{"compound": "tetragonal MgSc2Fe", "space_group": "P4/mmm", "method": "PBEsol", "electronic density of states near the Fermi level (within about 0.2 eV) [states/eV per atom]": 0.468, "Poisson's ratio from the Hill-averaged bulk and shear moduli": 0.280, "polycrystalline longitudinal elastic wave velocity vl [km/s]": 5.530, "vt (polycrystal) [km/s]": 3.055, "θD from the mean sound velocity [K]": 381.2}